Computed values

We ran PBEsol, harmonic on tetragonal sodium azide (I4/mcm, no. 140) (element: Na) and found that its 1D u_rms (Na, 298 K, PBEsol) is 0.154 Å.